{"compound": "diamond cubic Si", "space_group": "Fd-3m", "system": "gold-hydrogen pair (Au_Si–H_i), charge 0, Cs symmetry", "method": "HSE06 at r2SCAN's lattice", "remark": "the ground state's spin is unsure", "bond length H-Si (at the defect, 64-site cell, one k-point) [Å]": 1.671}
{"compound": "bare Ru(0001)", "system": "tetrakis(dimethylamido)hafnium adsorbed on a full inhibitor layer of isopropanol (bound by iPrOH → C3H7O* + ½ H2; 3.8 per nm²), less one molecule per cell,, 1.57 nm² cell", "method": "rev-vdW-DF2//r2SCAN+rVV10", "remark": "not checked against measurements; it binds more strongly between the inhibitors; the inhibitors move aside, over an unknown barrier", "molecular adsorption energy (negative if bound) [eV]": -0.31}
{"compound": "CeO2", "space_group": "Fm-3m", "system": "fluorite-type structure, in tension along [110], other stresses relaxed", "method": "RPBE", "true tensile stress (at 1% tensile strain) [GPa]": 1.24, "true tensile stress (at 2.5% tensile strain) [GPa]": 2.93, "true tensile stress (at 5% tensile strain) [GPa]": 5.32, "true tensile stress (at 7.5% tensile strain) [GPa]": 7.26, "true tensile stress (at 10% tensile strain) [GPa]": 8.81, "true tensile stress (at 12.5% tensile strain) [GPa]": 10.0}
{"compound": "amorphous In-Ga oxide (In:Ga = 1:1)", "system": "Ga atom (bonded to 5 O; 3.00 Å from the defect) at an O vacancy (charge +2; the missing O was bonded to 2 In and 1 Ga; nearest metals In at 2.1 Å, In at 2.7 Å, Ga at 3.0 Å, Ga at 3.1 Å and Ga at 3.2 Å)", "method": "r2SCAN", "remark": "not checked against measurements; a learned potential made the glass; includes a lasting rearrangement of the glass; without the cell's charged background, about 0.2 eV higher per unit of positive charge; with the core hole its sign may differ", "initial-state Ga 1s binding-energy shift (relative to its element's mean in the defect-free film) [eV]": -0.09, "initial-state Ga 1s binding-energy shift (relative to the same atom without the defect) [eV]": 0.02}
{"compound": "reaction MoH2Cp2* → MoH2(cyclo[CCHCHCHCH])(Cp)* + H* on Si-terminated tetragonal MoSi2(112) precovered with 15.7 Si per nm²", "system": "1.65 nm² cell", "method": "harmonic transition-state theory on RPBE//rev-vdW-DF2", "remark": "the surface itself rearranges; the layer rearranges into a lower form than its reference; an adsorbed state may be short-lived; the barrier may be far too high, as the path may not begin at the reactant's lowest pose; the search may have missed a lower arrangement of the layer; the layer is metastable; may be too fast, as any rise to the separated fragments isn't counted", "log10 of the forward rate constant in s⁻¹ (200 °C)": -9.5, "log10 of the forward rate constant in s⁻¹ (300 °C)": -5.5, "log10 of the forward rate constant in s⁻¹ (400 °C)": -2.7}
{"compound": "InP (F-43m) with Si on 3.12% of the In sites (6.1×10²⁰ cm⁻³)", "system": "periodic array of neutral dopants, at the undoped r2SCAN+rVV10 lattice, no spin-orbit coupling", "method": "r2SCAN", "remark": "the same calculation in HSE06 missed its lab check; the Fermi level is uncertain; the sampled k-points may miss some valleys", "Fermi level above the valence band edge [eV]": 1.940, "rise of the absorption edge [eV]": 0.939}
{"compound": "Cu (111), bare", "system": "tetrakis(dimethylamido)hafnium adsorbed on a full inhibitor layer of 1,3-dimethylimidazol-2-ylidene (bound by IMe → C5H7N2* + ½ H2; 3.4 per nm²), less one molecule per cell,, 1.48 nm² cell", "method": "transition-state theory on optB88-vdW//r2SCAN+rVV10", "remark": "not checked against measurements; with estimated vibrations", "Arrhenius activation energy of molecular desorption (250 °C) [eV]": 1.10, "log10 of the rate constant of molecular desorption in s⁻¹ (150 °C)": 6.0, "log10 of the rate constant of molecular desorption in s⁻¹ (250 °C)": 8.5, "log10 of the rate constant of molecular desorption in s⁻¹ (350 °C)": 10.2}
{"compound": "a-In–Ga–Zn–O with cation ratio In:Ga:Zn = 2:1:1", "system": "O atom (bonded to 1 In, 1 Ga and 1 Zn; 2.75 Å from the defect) at an O vacancy holding two H (charge 0; as two H on metals; the missing O was bonded to 4 In; nearest metals In at 1.9 Å, In at 2.4 Å, In at 2.6 Å, In at 3.5 Å and In at 3.6 Å)", "method": "r2SCAN", "remark": "such values missed their lab check; a learned potential made the glass; includes a lasting rearrangement of the glass", "quadrupole coupling C_Q of ¹⁷O [MHz]": 2.48, "field-gradient asymmetry η": 0.46}